| crystal | space group | method | result |
|---|---|---|---|
| Mg4SSe2Te | I-42m | DFT-r2SCAN | volume 26.9 Å^3/atom |
| Ru2AgNiAl4 | P4mm, no. 99 | DFT-PBEsol | heat of formation -0.54 eV per atom |
| tetragonal SrCuO2 | - | DFT-PBEsol | c13 48.12 GPa; c33 175.2 GPa; c44 54.52 GPa; Poisson's ratio from the Hill-averaged bulk and shear moduli 0.257; polycrystalline longitudinal sound velocity 6.104 km s⁻¹; S-wave velocity of the polycrystalline material 3.489 km s⁻¹ |
| Rb3NaAu2P2 | Pm | DFT-PBEsol | volume 28.6 Å^3/atom |